First-principles data

Ca<sub>2</sub>MgPd<sub>2</sub> [#71] / r²SCAN+SOC + Boltzmann transport (remark: the same calculation in r2SCAN missed its lab check) / phonon-limited electrical resistivity along a at 373 K: 7.85 μΩ·cm / electron-phonon resistivity at 373 K along [010]: 9.36 μΩ·cm / electrical resistivity due to phonon scattering at 373 K, current along c: 11.4 μΩ·cm / direction-averaged phonon-limited resistivity at 373 K: 9.32 μΩ·cm
CW [#187], free-standing (0001) slab, 0.99 nm thick,, 7 atomic planes thick, tungsten outermost on each side / r2SCAN / relaxed interlayer spacing d_1,2 (layers numbered from the top): 1.356 angstrom / relaxed interlayer spacing d_2,3 (layers numbered from the top): 1.439 angstrom / relaxed interlayer spacing d_3,4 (layers numbered from the top): 1.422 angstrom
Al(C<sub>2</sub>H<sub>5</sub>)<sub>3</sub>Cl(a) → Al(C<sub>2</sub>H<sub>5</sub>)<sub>3</sub>(a) + Cl(a) on Al<sub>3</sub>Sc(111)-Al/Sc / harmonic transition-state theory on rev-vdW-DF2 (remark: this method missed its lab check on barriers; the barrier may be too low, as DFT didn't follow the whole path) / log10 k<sub>f</sub>(200 °C) in s⁻¹: 10.7 / log10 k<sub>f</sub>(300 °C) in s⁻¹: 10.9 / log10 k<sub>f</sub>(400 °C) in s⁻¹: 11.1 / lg(k<sub>rev</sub>/s⁻¹) at 300 °C, site-normalised, unit coverages: 7.1
Ti_Mo–V_Te complex in free-standing monolayer 2H-MoTe<sub>2</sub> / rev-vdW-DF2 (remark: not checked against measurements) / binding energy of the complex (neutral defects, > 0 is attractive): 0.26 eV
hydroxylated monoclinic HfO<sub>2</sub>(001) surface with a bridging OH density of 7.6 nm⁻², reaction O-H* + Sn(NMe2)4 → O-Sn(NMe2)3* + HNMe2 (first ligand exchange), surface supercell of 1.06 nm² / HSE06-D3(BJ)//r²SCAN+rVV10 (remark: r2SCAN+rVV10 missed its lab check on barriers; a barrierless path may exist; crowded by its periodic images) / E<sub>a</sub> from the adsorbed state: 0.04 eV / transition-state energy relative to the separated reactants: -2.09 eV / ΔE‡_rev (adsorbed products): 0.15 eV
β-Si<sub>3</sub>N<sub>4</sub>(0001) surface with 6.0 OH groups and 6.0 NH groups per nm², etch step (*N)2(*NH)SiF + HF(g) + HF(g) → (*N)(*NH)SiF2 + *NH + HF(g) (HF breaking the Si-N back bond (to *N), with a second HF as the proton's relay), in-plane cell area of 1.50 nm² / r²SCAN+rVV10 (remark: one edge is a state of the slab's back; the surface is metastable, as it has a lower form) / calculated E<sub>g</sub> of the thin slab before reaction, surface states included: 4.62 eV / calculated E<sub>g</sub> (thin slab with surface states, after the step, any gaseous product desorbed): 4.64 eV
thermal ALD of iridium on Ir(111) with Ir(N,N'-dimethylacetamidinate)(CO)<sub>2</sub> followed by Zn(C<sub>2</sub>H<sub>5</sub>)<sub>2</sub>, doses: 10 Pa for 2 s then 100 Pa for 10 s, with 5 s purges, Me-amd: N,N'-dimethylacetamidinate / a mean-field microkinetic model on rev-vdW-DF2 (worse than guessing on published processes) (remark: this model missed its lab check; the model has no sink for the precursor's carbon, so any that stays limits growth; no growth of Ir, with solid C favoured; that may be false, as this functional puts deposition too far uphill) / net number of Ir atoms deposited per unit area per cycle at 100 °C: 0.00 atoms/nm² / net number of Ir atoms deposited per unit area per cycle at 200 °C: 0.00 atoms/nm²
cleavage of chlorine from surface-bound SiClF<sub>3</sub>, with SiF<sub>3</sub> and Cl both staying adsorbed, on C54-TiSi<sub>2</sub>(111) terminated by silicon / harmonic transition-state theory on RPBE//rev-vdW-DF2 / lg(k<sub>rev</sub>/s⁻¹) at 300 °C, site-normalised, unit coverages: 2.8 / log10 of the reaction probability per gas-surface collision at 300 °C: -13.2
a-InGaZnO (In:Ga:Zn = 3:1:1), Zn atom (neighbours O at 1.99, 1.99 and 2.00 Å; H at 1.78 Å; nearest metal In at 3.10 Å; 1.78 Å from the defect) at an O vacancy holding one H (charge +1; as H on metal; the missing O was bonded to 1 In and 3 Zn; nearest metals In at 2.0 Å, Zn at 2.1 Å, Zn at 2.2 Å, Zn at 2.7 Å and Zn at 3.2 Å) / r2SCAN (remark: not checked against measurements; a learned potential made the glass; without the cell's charged background, about 0.2 eV higher per unit of positive charge; with the core hole its sign may differ) / initial-state Zn 1s core-level shift (CLS) from the mean Zn binding energy in the defect-free film: 0.93 eV / ΔE<sub>B</sub>(Zn 1s, initial state) with respect to the same site in the defect-free cell: 0.82 eV
a-In-Zn-O (cation ratio In:Zn = 1:2), O atom (neighbours Zn at 2.09 Å (which has 4 O), In at 2.12 Å (5 O), Zn at 2.12 Å (4 O), In at 2.14 Å (6 O); 2.45 Å from the defect) at an O vacancy holding one H (charge +1; as H on metal; the missing O was bonded to 1 In and 2 Zn; nearest metals Zn at 1.9 Å, In at 2.0 Å, Zn at 2.0 Å, In at 3.2 Å and Zn at 3.3 Å) / r²SCAN ΔSCF (remark: not checked against measurements; a learned potential made the glass; without the cell's charged background, about 0.2 eV higher per unit of positive charge) / O 1s core-level binding energy shift relative to the O average in the defect-free film: 0.24 eV
Cl + Hg system (two neutral atoms in free space), lowest-energy electronic solution found, interaction potential in units of the bare nucleus–nucleus Coulomb energy / scalar-relativistic r²SCAN (remark: not checked against measurements) / φ(r = 0.3 Å): 0.122 / φ(r = 0.35 Å): 0.0956 / φ(r = 0.4 Å): 0.0759 / φ(r = 0.45 Å): 0.0606 / φ(r = 0.5 Å): 0.0489 / φ(r = 0.6 Å): 0.0332
amorphous In-Ga-Zn oxide (In:Ga:Zn = 2:2:1), Zn atom (bonded to 5 O; 3.58 Å from the defect) at interstitial H (charge -1; as a hydroxyl; nearest metals Zn at 2.5 Å, In at 2.6 Å, In at 2.6 Å, Zn at 2.9 Å and Ga at 3.0 Å) / LAK on r²SCAN geometries (remark: such values missed their lab check; a learned potential made the glass; metals trap two of the electrons, and in HSE06 such forms are almost never as stable as charge +1; includes a lasting rearrangement of the glass; the sign means little, as η is near 1) / C_Q (e²qQ/h) of ⁶⁷Zn: -20.1 MHz
LuNi4P2 [P42/mnm], r2SCAN structure / r²SCAN + Boltzmann transport with a constant mean free path (remark: this method missed its lab check; the bands' parts of the mean Hall coefficient nearly cancel, so unequal scattering could change even its sign) / low-field ordinary Hall constant at 295 K for a field applied along the a direction (positive if hole-like): 0.591 ×10⁻¹⁰ m³/C / low-field ordinary R<sub>H</sub> (295 K, H ∥ c): 4.97 ×10⁻¹⁰ m³/C / directionally averaged low-field Hall coefficient R<sub>0</sub> at T = 295 K: 2.05 ×10⁻¹⁰ m³/C
gaseous PtBr2(CO), name: dibromo(carbonyl)platinum / binary-encounter-Bethe (BEB) theory on Hartree-Fock orbitals with an ωB97M-V threshold (remark: not checked against measurements; Hartree-Fock's electronic state may differ from DFT's) / peak total electron-impact ionisation cross-section: 14.9 Å² / electron energy at the peak of the ionisation cross section: 72 eV
(001) slab in vacuum with 6 cation layers cleaved from bulk θ-Al<sub>2</sub>O<sub>3</sub> (space group C2/m), indexed on a 11.8 × 2.9 × 5.6 Å cell, 2×1 cell, with 2 × (O replaced by 2 F) on each face per 34 Å² cell / one-shot HSE06 on r²SCAN+rVV10 orbitals and geometries (remark: not checked against measurements) / surface energy σ (mean of both faces, relative to the crystal and free HF and H2O at 0 K): -0.71 J m-2 / energy relative to the bulk α (corundum, R-3c) phase and free HF and H2O at 0 K: -80.6 meV per cation / energy of the crystal that it was cut from relative to the bulk α (corundum, R-3c) phase: 45.1 meV per cation / ΔE per O → 2 F exchange vs. the bare slab (HF in, H<sub>2</sub>O out, negative if favorable): -3.263 eV / ionization potential change ΔI compared with the bare slab (bulk valence band top to vacuum level, both faces averaged): 1.99 eV
a-InGaZnO (In:Ga:Zn = 1:3:6), Zn atom (bonded to 3 O; to 4 O without the defect; 1.87 Å from the defect) at an O vacancy (charge 0; the missing O was bonded to 1 In, 1 Ga and 2 Zn; nearest metals Ga at 1.7 Å, Zn at 1.7 Å, Zn at 1.9 Å, In at 2.8 Å and Ga at 3.5 Å) / LAK on r²SCAN geometries (remark: such values missed their lab check; a learned potential made the glass) / C_Q (e²qQ/h) of ⁶⁷Zn: 25.6 MHz